First-principles data

NbB2 (P6/mmm), Ag migration by the vacancy mechanism, on Nb's site, paired with a vacancy of Nb by r2SCAN (remark: not checked against measurements; the ideal crystal is unstable in this method; an upper bound; activation energies built on it missed their lab check) -> migration barrier (within the (001) plane) 5.46 eV, upper bound on the migration barrier (in all three dimensions) 7.98 eV, top of the highest hop in which the guest moves (above the lowest guest-vacancy pair) 0.33 eV
dimolybdenum carbide (Pbcn, No. 60), interstitial Nb (Nb_i) diffusion, b > c > a by RPBE on r2SCAN geometries (remark: not checked against measurements) -> migration barrier (along [20-1]) 1.43 eV, migration barrier (in all three dimensions) 1.48 eV, solution energy at the highest saddle (against bulk Nb) 6.45 eV, energy of the true interstitial above the lowest form, where it takes a host atom's site 0.62 eV, migration barrier as a true interstitial, never resting on a host atom's site 0.86 eV
RuSi (Pm-3m), Cu migration by the interstitial mechanism by PBEsol on r2SCAN geometries (remark: not checked against measurements) -> migration barrier (in all three dimensions) 0.63 eV, solution energy at the highest saddle (against bulk Cu) 6.91 eV
cubic yttria (Ia-3, No. 206), interstitial Pd (Pd_i) diffusion, path: the lowest for long-range travel, charge +2 by HSE06 (remark: a change of spin could lower the barrier; not checked against measurements) -> migration barrier 1.98 eV, migration volume (positive if pressure raises the barrier) 4.1 Å³
diffusion of the pair of substitutional B and a vacancy on Si sites along the coincidence interface of C54 TiSi2(001) with Si-terminated 3C-SiC(111), 3:7 commensurate surface cells, twist angle 10.7°, in-plane strains of 1.6% and 1% in SiC, axes chosen so that a < b < c by r2SCAN (remark: this method missed its lab check; an idealized interface) -> migration barrier (along [110]) 1.86 eV, migration barrier (in the plane, perpendicular to [110]) 1.86 eV, migration barrier in the easiest direction minus the bulk's 0.89 eV, migration barrier in the easiest direction minus the bulk's, plus the segregation energy -1.99 eV
hafnium carbide (Fm-3m, No. 225), interstitial Na (Na_i) diffusion by optB86b-vdW on r2SCAN geometries (remark: not checked against measurements) -> migration barrier (in all three dimensions) 1.18 eV, solution energy at the highest saddle (against bulk Na) 9.96 eV
diffusion of the pair of substitutional S and a vacancy on Si sites in bulk MnP-type NiSi by r2SCAN (remark: not checked against measurements) -> migration barrier 1.47 eV
TiSi2 (Cmcm), Ca migration by the vacancy mechanism, on Si's site, paired with a vacancy of Si, axes a < c < b by PBEsol on r2SCAN geometries (remark: not checked against measurements; activation energies built on it missed their lab check) -> migration barrier (along [100]) 1.84 eV, upper bound on the migration barrier (within the (010) plane) 1.96 eV, upper bound on the migration barrier (in all three dimensions) 3.30 eV, top of the highest hop in which the guest moves (above the lowest guest-vacancy pair) 1.84 eV
gold (Fm-3m, No. 225), Cr diffusion by exchange with a vacancy, occupying the Au lattice site, associated with a missing Au atom by optB86b-vdW on r2SCAN geometries (remark: not checked against measurements) -> migration barrier (in all three dimensions) 0.92 eV, top of the highest hop in which the guest moves (above the lowest guest-vacancy pair) 0.92 eV, solute-vacancy binding energy (positive if they attract) 0.02 eV
diffusion of the Co vacancy along the coincidence interface of B20 CoSi(001) with Ru(0001), matched at 5:15 surface cells, rotated by 11.6°, Ru strained by 2.5% and -1.4% by PBEsol (remark: the same calculation in r2SCAN missed its lab check; an idealized interface; not relaxed in its magnetic state; the interface was relaxed in a higher electronic state) -> migration barrier (along [100]) 2.60 eV, migration barrier (along [010]) 2.60 eV
diffusion of the interstitial F in bulk fluorite NiSi2 by PBEsol (remark: not checked against measurements) -> migration barrier 1.16 eV
Mo3Al (Pm-3n, No. 223), Ag diffusion by exchange with a vacancy, occupying the Mo lattice site, associated with a missing Mo atom by optB86b-vdW on r2SCAN geometries (remark: not checked against measurements; an upper bound; activation energies built on it missed their lab check) -> migration barrier (along [010]) 3.56 eV, upper bound on the migration barrier (in all three dimensions) 4.05 eV, top of the highest hop in which the guest moves (above the lowest guest-vacancy pair) 2.37 eV